Computed values

| Crystal | System | Functional | Remark | Result |
|---|---|---|---|---|
| the aqueous cleavage of the Si-N bond of Si(OH)2-NH in the ring Si(OH)2NH(SiH2NH)3 (a cluster model of silicon nitride) by HF with H3O⁺ | 3 further explicit waters, etchant at 1 mol/L, its parts already together, associative path | LC-ωPBE-D3(BJ)/SMD//B3LYP-D4 | this method missed its lab check; ωB97M-V's Si-N barriers are far below those from measured etch rates | activation free energy at 25 °C (largest rise from the reactants or any earlier minimum) 27.7 kJ mol⁻¹; base-10 logarithm of the per-bond Eyring rate in s⁻¹ at 25 °C and a pre-associated etchant concentration of 1 mol L⁻¹ 7.9 |
| the aqueous cleavage of the Si-Cl bond of SiH3-Cl by water | 3 further explicit waters, in pure water, associative path | PBE0-D3(BJ)/SMD//B3LYP-D4 | this method missed its lab check | activation free energy at 25 °C (largest rise from the reactants or any earlier minimum) 20.3 kJ mol⁻¹; log10 of the Eyring rate constant per bond (s⁻¹) in pure water at 25 °C 9.2 |
| HF-mediated Si–O bond hydrolysis in Si(OH)2F–OSi(OH)3 (SiO2 cluster model) in water | plus 3 explicit H2O, etchant conc. 1 M, proceeding associatively on a path other than the lowest found | LC-ωPBE-D3(BJ)/SMD//B3LYP-D4 | this method missed its lab check | activation free energy at 25 °C (largest rise from the reactants or any earlier minimum) 83.3 kJ mol⁻¹ |
| the aqueous cleavage of the Ge-O bond of GeH2(SiH3)-OH (a cluster model of SiGe) by HF2⁻ | 3 further explicit waters, etchant at 1 mol/L, associative path | ωB97M-V/SMD//B3LYP-D4 | this method missed its lab check | activation free energy at 25 °C (largest rise from the reactants or any earlier minimum) 50.3 kJ mol⁻¹; log10 of the Eyring rate constant per bond (s⁻¹) at 25 °C and 1 M etchant 4.0; log_10 of the second-order transition-state theory rate constant per bond in M⁻¹ s⁻¹ (25 °C, dilute limit) 4.0 |